With r2SCAN, we obtain for La18Ir3CoNi2 [P-1] an atomic volume of 34.6 Å³ per atom.
With PBEsol+DMFT, we obtain for a Cu2NiMn(1 0 0) slab [I4/mmm, #139] (5.3 Å thick layer) a maximum long-time d-shell magnetic moment in the paramagnetic phase of 3.886 μ_B and a highest instantaneous on-site magnetic moment of the d electrons of 3.964 μ_B.
Calculations on an Al2Ru3Ti(10-10) slab [P-3m1, #164] (11.1 Å thick layer) with PBEsol yield a DOS within ~0.2 eV of E_F of 0.681 states/eV per atom.
With SCAN+rVV10, we obtain for the (1 1 0) surface of magnesium boron nitride (Mg3BN3) [P4/mmm, #123] (4.4 Å thick layer) an EA of 3.04 eV.
With PET-OMat-S (machine-learned potential), we obtain for Pb2SnFe2V [Amm2, #38] a Hill shear modulus of 53.19 GPa, an aggregate Young's modulus Y (VRH) of 126.7 GPa, a highest phonon frequency at q = 0 for the cell used in the calculation of 271.0 1/cm, an alloy formation enthalpy from the Cmmm parent compounds VFe2Sn3 and VFe2Pb3 of -3.080 meV/atom, a Poisson's ratio ν_H in the Hill approximation of 0.191 and a polycrystalline longitudinal sound velocity of 3.785 km/s.
Calculations on an isolated sheet of AlNaP2Se6 [C2, #5] (3-layer stack) with r²SCAN+D3(BJ) yield a cleavage energy of 0.29 J m-2.
With TPSS, we obtain for strontium tellurate (SrTeO4) [P2/c, #13] a calculated minimum direct band gap of 2.366 eV.
With v2-sregTM, we obtain for the (110) surface of PdAgZn2 [P4/mmm] (8.0 Å film) (remark: doubtful) a DOS within ~0.2 eV of E_F of 0.335 states/eV per atom.
With r2SCAN, we obtain for Zn_Mg in MgCa3Sr [Pm-3m, #221] (sublattice concentration 1/6) an average distance from the dopant site to its 8 nearest neighbors of 3.332 angstrom and a relative change in volume per atom of -1.888 %.
With AM05, we obtain for Si substituting for P in Ga3N2P [Imm2] (1 in 5) (remark: doubtful: it includes the strain energy of another functional's geometry) a substitutional energy of 1.78 eV.
With HSE06, we obtain for InPd4La2Ge3 [P-4m2, #115] a DOS within ~0.4 eV of E_F of 0.458 states/eV per atom.
Calculations on a Rh2Ta(1 0 0) slab [Cmmm, #65] (3.9 Å thick layer) with BEEF-vdW yield a calculated band-gap energy of 0.00 eV.
With LDA, we obtain for Cl_Br in RuK2Br6 [Fm-3m, #225] (sublattice concentration 1/24) a DOS within ~0.4 eV of E_F of 0.540 states/eV per atom, a degree of spin polarisation around E_F of -57.72 %, a net spin magnetic moment per cell of 8 μ_B and a max. atomic spin moment m_s of 1.395 μ_B.
With HSE06, we obtain for HgCu2GeS3Se [Cm, #8] a lattice parameter a of 7.918 angstrom, a unit-cell parameter b of 7.884 angstrom, a unit-cell edge length c of 6.644 angstrom, a mass density of 5.700 g cm⁻³, an average nearest-neighbour interatomic distance of 2.319 angstrom and a conventional unit cell angle β of 126.1 degrees.
With rev-vdW-DF2, we obtain for a Ru2Cr(1 0 0) slab [Pnma, #62] (7.7 Å thick layer) a WF of 4.68 eV.
Calculations on MnLiSb [P4/nmm, #129] with SOGGA yield a max. atomic spin moment m_s of 3.900 μ_B.
With LDA, we obtain for Bi12S23I [Cm, #8] a calculated E_gap (HOMO-LUMO) of 0.184 eV.
With BEEF-vdW, we obtain for neutral Va_N in SnSc4N2S [P-6m2, #187] (32-atom supercell, referenced to the pure elements) (remark: doubtful: it includes the strain energy of another functional's geometry) an energy of formation of 4.51 eV.
With r2SCAN, we obtain for Zn_In in InAg3 [P63/mmc, #194] (sublattice concentration 1/6) a lattice parameter a of 5.912 angstrom, a unit-cell edge length c of 4.767 angstrom, an average distance from the dopant site to its 12 nearest neighbors of 2.901 angstrom and a relative change in volume per atom of -1.639 %.
With r2SCAN, we obtain for ordered Sc0.875Al0.125N [P2/m, #10] a lattice parameter a of 5.456 angstrom, a unit-cell parameter b of 3.145 angstrom and a unit-cell edge length c of 10.42 angstrom.
With PBEsol, we obtain for Co4MoNb [P-3m1, #164] (remark: doubtful) a max. atomic spin moment m_s of 0.203 μ_B.
Calculations on potassium hexachloromanganate(IV) (K2MnCl6) [Fm-3m, #225] with r²SCAN+rVV10 yield a max. atomic spin moment m_s of 3.002 μ_B.
Calculations on Cu3TiHf [P4/nmm, #129] with PBEsol yield a DOS within ~0.4 eV of E_F of 0.505 states/eV per atom.
Calculations on SnNi3Sc2Ge [Pm, #6] with BEEF-vdW yield an atomic volume of 16.3 Å³ per atom.